Calculated properties

Crystal  Space group  Case  Functional  Result
hexagonal dinickel silicide (11-20)  -  no spin  DFT (PBEsol)  γ_surf 1.94 J/m2
Mg4CdS5  R3m  -  r²SCAN+rVV10  r2SCAN-BTE κ_l ∥ a at 300 K 17.40 W/mK; b-axis κ_l at T = 300 K obtained by solving the BTE with the r²SCAN functional 17.40 W/mK; lattice thermal conductivity along the c axis at 300 K (BTE, r2SCAN) 4.55 W/mK; thermal-conductivity-weighted median phonon mean free path at 300 K from r2SCAN BTE calculations 37.1 nm; directionally averaged lattice thermal conductivity κ_l at 300 K for a monoisotopic composition (Peierls–Boltzmann equation, r2SCAN) 13.70 W/mK; τ_4ph⁻¹/τ_tot⁻¹ for heat-carrying modes (r2SCAN-BTE, T = 300 K) 13.2 %